First-principles data

r²SCAN predicts that Na2IrF6 (space group P-31m) has a density of 4.92 g/cm³, an energy above competing phases of 19 meV/atom and a cohesive energy of 3.95 eV/atom.